Simulation summary

| Formula | Symmetry | Case | Method | Remark | Result |
|---|---|---|---|---|---|
| Co (0001), bare | - | MoCl5 adsorbed, slab cell with a surface area of 0.84 nm² | transition-state theory on rev-vdW-DF2//r2SCAN+rVV10 | this method missed its lab check on desorption; the adsorbed molecule has a nearly broken bond | Arrhenius E_des for intact molecular desorption at 250 °C 3.83 eV; log10(k_des/s⁻¹) for molecular desorption at 150 °C -28.2; log10(k_des/s⁻¹) for molecular desorption at 250 °C -19.4; log10(k_des/s⁻¹) for molecular desorption at 350 °C -13.5; log10(k_des/s⁻¹) for molecular desorption at 450 °C -9.3 |
| hydroxylated (-111) surface of monoclinic ZrO2, bearing 4.5 bridging OH groups per square nanometre | - | reaction O-H* + Ti(NMe2)4 → O-Ti(NMe2)3* + HNMe2 (first ligand exchange), lateral cell area of 1.33 nm² | rev-vdW-DF2//r2SCAN+rVV10 | r2SCAN+rVV10 missed its lab check on barriers | activation energy from the adsorbed state 0.16 eV; apparent activation energy (TS relative to the separated reactants) -1.10 eV; reverse barrier from the adsorbed products 0.25 eV; Ea,overall incl. desorption (largest energy increase from any state to a later one) 0.16 eV |
| amorphous oxide with a metal composition of In:Ga:Zn = 1:3:6 | - | O atom (neighbours Zn at 1.94 Å (which has 4 O), Zn at 1.97 Å (5 O), Zn at 2.02 Å (4 O), In at 2.13 Å (4 O); 3.2 Å from the defect) at an O vacancy (charge +1; the missing O was bonded to 1 In, 1 Ga and 1 Zn; nearest metals In at 2.1 Å, Ga at 2.2 Å, Zn at 2.4 Å, Zn at 3.2 Å and Ga at 3.2 Å) | LAK on r2SCAN geometries | a learned potential made the glass; it may ionize in a larger cell; this form is never the stable one in HSE06 | Ns↑ − Ns↓ in the atom's PAW sphere 0.005 electrons; p contribution to the atom's net spin in its projector augmented-wave (PAW) sphere 0.036 electrons |
| the gas-phase dissociative ionization e⁻ + Si(NMe2)2 → Si(NMe2) + NMe2⁺ + 2 e⁻ | - | - | ωB97M-V//ωB97X-D3(BJ) | not checked against measurements; a ground state's spin is unsure; the ion is taken intact, though it has a lower isomer | reaction threshold energy from thermochemistry at 0 K 12.42 eV |
| Mo (110), bare | - | reaction SiMe3(OMe) → C4H11OSi* + H* (by C-H scission; SiMe3(OMe) = methoxytrimethylsilane), 1.12 nm² supercell, gas pressure 10 Pa | transition-state theory on rev-vdW-DF2//r2SCAN+rVV10 | this method missed its lab check on sticking probabilities; assumes that the H is carried off; with estimated vibrations | log10 of the net rate per site in s⁻¹ at 150 °C, ignoring competing reactions 4.3; log10 of the net rate per site in s⁻¹ at 250 °C, ignoring competing reactions 3.8; log10 of the net rate per site in s⁻¹ at 350 °C, ignoring competing reactions 3.1; log10 of the net rate per site in s⁻¹ at 450 °C, ignoring competing reactions 2.6 |
| C2H2 on Ni-terminated δ-Ni2Si(100), axes b < a < c | - | - | optB88-vdW//rev-vdW-DF2 | the same calculation in rev-vdW-DF2 missed its lab check | Ead (negative = bound) -1.97 eV; formation energy relative to CH4(g) and H2(g) 2.46 eV |
| CH3CCHC* → CH2CCHC* + H* on Al/Ir-terminated IrAl(110) | - | - | optB88-vdW//rev-vdW-DF2 | the same calculation in rev-vdW-DF2 missed its lab check | activation energy from the adsorbed reactant 0.73 eV |
| GaO⁺ formation from gas-phase GaOBr (e⁻ + GaOBr → GaO⁺ + Br + 2e⁻) | - | - | r2SCAN-D4//ωB97X-D3(BJ) | not checked against measurements | reaction threshold energy from thermochemistry at 0 K 13.15 eV |
| AlN | P63mc | cleavage through a sheet of P on N sites in the (10-10) plane, wurtzite structure, 1.62 P per nm² or 1 per 4 primitive cells of the plane, neutral cell, cut between atomic planes 1.79 Å apart, with Al and N outermost on both sides | HSE06 on r2SCAN geometries | not checked against measurements; may depend on the slab's thickness | change in relaxed cleavage energy per phosphorus atom (energy of segregation from the crystal to the cleaved surface, negative means embrittlement) -2.90 eV; relative shift of the relaxed separation work from the pure-crystal value -16.1 %; relaxed cleavage energy (sum over both faces) 3.92 J m-2 |
| gas-phase dissociative ionization e⁻ + GaMe2(NCO) → GaMe2⁺ + NCO + 2 e⁻ | - | - | r2SCAN-D4//ωB97X-D3(BJ) | not checked against measurements | reaction threshold energy from thermochemistry at 0 K 10.55 eV |
| 5-atom Ni cluster on α-SiO2(101) (cristobalite) with a surface F density of 4.9 nm⁻² | - | lowest-energy structure found, unreacted with the surface | r2SCAN+rVV10 | this method missed its lab check; rests on an intact structure that is metastable against reacting with the surface | fragmentation energy into adsorbed clusters of 3 and 2 atoms 3.21 eV |
| In-Zn-O in the amorphous phase (In:Zn at. ratio 1:1) | - | Zn atom (bonded to 4 O; 3.52 Å from the defect) at an O vacancy holding one H (charge -1; as H on metal; the missing O was bonded to 3 In and 1 Zn; nearest metals In at 1.7 Å, In at 2.3 Å, In at 2.5 Å, In at 2.5 Å and Zn at 3.5 Å) | HSE06 on r2SCAN geometries | such values missed their lab check; a learned potential made the glass; it may ionize in a larger cell; metals trap two of the electrons, and in HSE06 such forms are almost never as stable as charge +1 | ⁶⁷Zn quadrupole coupling constant (C_Q) 24.8 MHz |